Ta4FeGa (P3m1) by r2SCAN => largest atomic magnetic moment 2.23 Bohr magnetons, spontaneous magnetization 0.00 T, abs(P(E<sub>F</sub>)) 0.00 %, E(lowest non-FM order) − E(FM) -22 meV per magnetic atom
Co<sub>2</sub>Ba<sub>4</sub>O<sub>9</sub> (P-3m1, no. 164) by r2SCAN (remark: the magnetic order is undecided) => largest atomic magnetic moment 1.41 Bohr magnetons, spontaneous magnetization 0.00 T
trirutile-type lithium hexafluoromolybdate(IV) (P4<sub>2</sub>/mnm, no. 136) by r2SCAN (remark: the magnetic order is undecided) => largest atomic magnetic moment 1.08 Bohr magnetons, spontaneous magnetization 0.23 T, E(lowest non-FM order) − E(FM) 0.0 meV per magnetic atom
Zr<sub>3</sub>B<sub>4</sub> (Immm, no. 71) by r2SCAN (remark: the magnetic order is undecided) => largest atomic magnetic moment 0.04 Bohr magnetons, spontaneous magnetization 0.03 T, abs(P(E<sub>F</sub>)) 29 %, E(lowest non-FM order) − E(FM) 1 meV per magnetic atom
AgOsGd2 (P4/mmm) by r2SCAN => largest atomic magnetic moment 7.11 Bohr magnetons, spontaneous magnetization 1.88 T, abs(P(E<sub>F</sub>)) 21 %, E(lowest non-FM order) − E(FM) 6 meV per magnetic atom